Simulation summary

Compound, Space group, System, Functional, Remark, Surface formation energy [J m-2]
(1 0 0)-oriented Cu5Pd2Rh surface, "I4/mmm, tetragonal", d_slab = 7.6 Å, r2SCAN, -, 1.77
(10-10)-oriented CoFe4 surface, "P-3m1, trigonal", d_slab = 8.4 Å, MEAM (force field), -, 2.14
(11-20)-oriented CCrNZr surface, "R3m, rhombohedral", d_slab = 6.3 Å, HSE06, not the ground state; doubtful: it includes the strain energy of another functional's geometry, 3.55
(11-20)-oriented Al2CuTi surface, "R-3m, rhombohedral", d_slab = 5.6 Å, r2SCAN, -, 1.30
Mo4Cr5, I4/mmm, "(110) surface, 6.3 Å film", HSEsol, doubtful: it includes the strain energy of another functional's geometry, 3.48
Cs3TaO4, I-42m, "(100) surface, 15.3 Å film", HSE06, -, 0.28
(11-20)-oriented CuIrS2 surface, "R-3m, rhombohedral", d_slab = 3.6 Å, HSE06, doubtful: it includes the strain energy of another functional's geometry, 1.00
CaPtAl, Pbcm, "(010) surface, 15.1 Å film", BEEF-vdW, doubtful: it includes the strain energy of another functional's geometry, 1.19
(1 0 0)-oriented GaNi2V surface, "I4/mmm, tetragonal", d_slab = 5.9 Å, LDA, doubtful: it includes the strain energy of another functional's geometry, 2.31
Ti3Co2Cu, P4/mmm, "(110) surface, 4.2 Å film", PBEsol, -, 1.89
(1 0 0)-oriented Ni5Sn surface, "Cmmm, orthorhombic", d_slab = 3.7 Å, PBEsol, -, 2.06
(11-20)-oriented BiNiTe surface, "P3m1, trigonal", d_slab = 12.0 Å, PBEsol, -, 0.77
LaZn3Al, I4mm, "(100) surface, 8.6 Å film", MS0, doubtful: it includes the strain energy of another functional's geometry, 1.23
Sr3V2O8 (strontium orthovanadate), "C2, monoclinic", "(1 0 0) facet, d_slab = 13.1 Å", PBEsol, -, 0.70
(0 0 1)-oriented Au2Cu surface, "I4/mmm, tetragonal", d_slab = 5.5 Å, AM05, doubtful: it includes the strain energy of another functional's geometry, 1.15
(0 1 0)-oriented ordered Ga1.5Al0.5NAs surface, "Cm, monoclinic", d_slab = 7.1 Å, r2SCAN, -, 0.09